When the (100) surface of In3Al2P4As (C2) (4.5 Å thick layer) is calculated with HSE06, the IP is 5.74 eV.

When the (010) surface of BaAgSbSe3 (P21/m) (4.2 Å film) is calculated with r2SCAN, the EA is 2.77 eV.

When the neutral point defect Va_Sc (next to 12 Cu, 3 Pd and 1 Sc) in Sc3PdCu8 (P3m1) (periodic cell with 36 atoms) is calculated with N12, the DOS within ~0.4 eV of EF is 0.631 states/eV per atom.

When IrCo2AgAl4 (R-3m) is calculated with SevenNet-l3i5 (machine-learned potential), the volume per atom is 13.3 Å³/atom.

When the point defect Ag_Cd (site 2 of 2) in Cd3Hg2Se5 (Cm) (site fraction 1/9) is calculated with SCAN+rVV10 (remark: doubtful: it includes the strain energy of another functional's geometry), the ΔE_sub is 1.71 eV.

We ran r2SCAN on the (110) surface of Ba2Ag (I4/mmm) (11.5 Å thick layer) and found that its mean nearest-neighbour distance is 3.374 Å, its separation of the film's two opposite outermost atomic planes is 8.821 Å and its shortest interatomic distance is 3.336 Å.

When the (101) surface of RuRh2Ga3 (P4/mmm) (8.5 Å thick layer) is calculated with rev-vdW-DF2, the DOS within ~0.2 eV of EF is 0.522 states/eV per atom.

We ran HISS on MgLuNO (P4/mmm) and found that its volume per atom is 11.8 Å³/atom.

When the (010) surface of AgSnMnTe3 (P2_1/m) (8.1 Å thick layer) is calculated with HSE06, the calculated electronic band gap is 0.00 eV.

We ran r2SCAN+SOC on Mg3PtPd (Cmcm) and found that its DOS within ~0.2 eV of EF is 0.348 states/eV per atom.

We ran r2SCAN on the neutral point defect Cu_i in FeTeO3F (P2_1/c) (periodic cell with 48 atoms) (remark: not the ground state) and found that its maximum atomic displacement in the host lattice is 0.308 Å.

When Ti6C3SO (C2) is calculated with r2SCAN, the volume per atom is 12.0 Å³/atom.

We ran r2SCAN+SOC on the (010) surface of BaIn2Ga (Amm2) (7.6 Å thick layer) (remark: doubtful: it includes the strain energy of another functional's geometry) and found that its surface energy per unit area is 0.52 J/m^2.

We ran PBEsol on VCr3Al5 (Imm2) (remark: doubtful: the cell and its end members may not have kept one structure) and found that its formation energy referenced to the I4/mmm phases of V4Al5 and Cr4Al5 is -2.819 meV atom⁻¹.

When the (10-10) surface of Ti2CoGa3 (P63/mmc) (13.0 Å film) is calculated with r2SCAN, the surface energy per unit area is 1.57 J/m^2.

When the (010) surface of CaMg5Cu2 (Immm) (4.1 Å thick layer) is calculated with r2SCAN, the work function Φ is 3.17 eV.

We ran AM05 on Ba2ScTiO6 (Fm-3m) (remark: doubtful) and found that its volume per atom is 13.5 Å³/atom.

We ran HSE06 on the (110) surface of Y5PtTe4 (I4/mmm) (6.0 Å thick layer) and found that its DOS within ~0.2 eV of EF is 0.692 states/eV per atom.

We ran rev-vdW-DF2 on a film with its surfaces parallel to the (001) planes of WPd4 (around 8 angstroms thick, outermost palladium swapped out for nickel) and found that its work function Φ is 4.93 eV.

When the (11-20) surface of CoCu2Al3 (P3m1) (6.8 Å film) is calculated with r2SCAN+rVV10 (remark: doubtful), the degree of spin polarisation around EF is -8.38 %.

We ran PBEsol on Cs2RbNa15As6 (P31m) and found that its heat of formation is -0.36 eV/atom.

When the neutral point defect Va_Ni (site 2 of 2) in ScNi2AsO6 (R3) (vs. pure elements, 40 atoms/cell) is calculated with r2SCAN (remark: doubtful: it includes the strain energy of another functional's geometry), the defect formation enthalpy ΔHf is 2.62 eV.

We ran EAM (force field) on Fe4Ni5 (I4/mmm) and found that its bulk modulus is 276 GPa.

When Ge substituting for Si (5-fold site) in ThOsSi3 (I4mm) (16.7% Ge) is calculated with r2SCAN, the a is 4.264 Å, the unit-cell parameter c is 10.01 Å, the average distance from the dopant site to its 5 nearest neighbors is 2.646 Å and the ΔV/V (per-atom volumes) is 1.600 %.